| compound | functional | ΔE vs. initial structure [eV] |
|---|---|---|
| Si: silicon with 1 B added and 3 Si removed, structure 7c3955 | r2SCAN | -1.84 |